First-principles data

When the reaction Rh(EtCp)(chd)* + O* → Rh(chd)* + cyclo[C(CH2CH3)(O)CHCHCHCH]* on Rh(211) (chd: 1,3-cyclohexadiene) is calculated with harmonic transition-state theory on optB88-vdW//rev-vdW-DF2 (remark: the same calculation in rev-vdW-DF2 missed its lab check on barriers; an adsorbate's ring lies on the surface, and has nearly left its metal; a much lower path may exist; only an estimate, as no saddle converged), the log10 of the forward rate coefficient in s⁻¹ per surface site at 200 °C, for unit coverages of the reactants is -12.8, the log10 of the forward rate coefficient in s⁻¹ per surface site at 300 °C, for unit coverages of the reactants is -8.2 and the log10 of the forward rate coefficient in s⁻¹ per surface site at 400 °C, for unit coverages of the reactants is -4.9.
When the reaction Ru(acac)3* → Ru(acac)2* + acac* on Ru(10-15) precovered with 5.9 NH per nm² (1.69 nm² cell, acac: acetylacetonate) is calculated with harmonic transition-state theory on optB88-vdW//rev-vdW-DF2 (remark: the same calculation in rev-vdW-DF2 missed its lab check on clean surfaces' barriers; the layer rearranges into a higher form than its reference, and a lower one may exist; the search may have missed a lower arrangement of the layer; may be too fast, as any rise to the separated fragments isn't counted), the log10 of the rate constant of the forward reaction in s⁻¹ at 200 °C is 9.5, the log10 of the rate constant of the forward reaction in s⁻¹ at 300 °C is 10.1, the log10 of the rate constant of the forward reaction in s⁻¹ at 400 °C is 10.6 and the base-10 logarithm of the reaction probability per incident gas molecule at 300 °C, if not blocked by the layer is 0.0.
We ran harmonic transition-state theory on rev-vdW-DF2 on the reaction Ir(EtCp)(cod)* + H* → Ir(cod)* + EtCpH* on Ir(100) (EtCpH: 1-ethylcyclopentadiene, cod: 1,5-cyclooctadiene) (remark: this method missed its lab check on barriers; the path may rise further; only an estimate, as no saddle converged) and found that its log10 of the forward rate coefficient in s⁻¹ per surface site at 200 °C, for unit coverages of the reactants is 8.5, its log10 of the forward rate coefficient in s⁻¹ per surface site at 300 °C, for unit coverages of the reactants is 9.2, its log10 of the forward rate coefficient in s⁻¹ per surface site at 400 °C, for unit coverages of the reactants is 9.7 and its log10 k_b (s⁻¹ per site, unit coverages) at 300 °C is -17.9.
We ran harmonic transition-state theory on r2SCAN+rVV10//rev-vdW-DF2 on the reaction MoO2Br2* → MoOBr2* + O* on Mo(321) precovered with 7.2 CO per nm² (1.11 nm² cell) (remark: the same calculation in rev-vdW-DF2 missed its lab check on clean surfaces' barriers; the layer rearranges into a higher form than its reference, and a lower one may exist; it may split as it lands; may be too fast, as any rise to the separated fragments isn't counted) and found that its log10 of the rate constant of the forward reaction in s⁻¹ at 200 °C is 8.1, its log10 of the rate constant of the forward reaction in s⁻¹ at 300 °C is 8.9 and its log10 of the rate constant of the forward reaction in s⁻¹ at 400 °C is 9.6.